Simulation summary

r2SCAN+rVV10 on rev-vdW-DF2 geometries predicts that an ordered monolayer of the amine C18H39N (R-NH2 → RNH2*, R = octadecyl) on clean Cu2O(111) surface (4.84 molecules per nm², 3 per cell) (remark: not checked against measurements; a non-stoichiometric surface may be more stable; not every molecule is bonded to the surface; includes a rearrangement of the surface) has a reaction energy per molecule relative to the uncoated surface and gas-phase molecules (negative = favorable) of -2.77 eV.

r2SCAN+rVV10 on rev-vdW-DF2 geometries gives an ordered monolayer of the thiol C4H10S (R-SH → RS* + ½ H2, R = butyl) on clean Cu(111) single-crystal surface (4.55 molecules per nm², 1 per cell) (remark: not checked against measurements; without the metal adatoms that real thiolates bind) a reaction energy per molecule relative to the uncoated surface and gas-phase molecules (negative = favorable) of -1.59 eV.

BEEF-vdW on rev-vdW-DF2 geometries predicts that an ordered monolayer of the thiol C18H38S (R-SH → RS* + H*, R = octadecyl, H* on a surface anion) on pristine (101) face of TiO2 in the anatase structure (2.58 molecules per nm², 1 per cell) (remark: not checked against measurements; protons moved, so the layer isn't quite the equation's product) has a reaction energy per molecule relative to the uncoated surface and gas-phase molecules (negative = favorable) of -1.76 eV.

rev-vdW-DF2 predicts that an ordered monolayer of the thiol C11H25NS (R-SH → RS* + ½ H2, R = 11-aminoundecyl) on bare Au(111) (5.49 molecules per nm², 2 per cell) (remark: not checked against measurements; without the metal adatoms that real thiolates bind; without the herringbone reconstruction) has a reaction energy per molecule relative to the uncoated surface and gas-phase molecules (negative = favorable) of -1.40 eV and a reaction energy per unit area relative to the uncoated surface and gas-phase molecules (negative = favorable) of -7.7 eV/nm².